formula	system	functional	remark	isotropic ⁶⁹Ga hyperfine coupling a [MHz]	axial ⁶⁹Ga hyperfine coupling b (A∥ = a + 2b) [MHz]
wurtzite GaN	F–vacancy complex (F(N)–Va(Ga)), charge +1, spin 1, about Cs symmetry, nucleus: Ga with 4 N at 1.88 to 1.99 Å, 3.29 Å from the atom with the most spin, mean of 2 alike	HSE06 hybrid DFT	the ground state is unsure; the isotropic part lacks core polarization	-10.0	0.26